When L10 CoPd is calculated with LDA, the product of resistivity and electron mean free path, averaged over directions is 5.699 10⁻¹⁶ Ω m², the bulk resistivity × MFP, basal plane is 5.570 10⁻¹⁶ Ω m², the c-axis resistivity–mean free path product is 5.976 10⁻¹⁶ Ω m² and the alloy formation energy referenced to the Fm$\bar{3}$m phases of palladium and cobalt is 96.16 meV atom⁻¹.